Crystal	Space group	System	Functional	Remark	M_tot per cell [μB]	Highest spin moment of any atom [μB]
BaCd2P2	P-3m1	neutral P vacancy, 30-atom cell	PBE	doubtful	0.334	0.019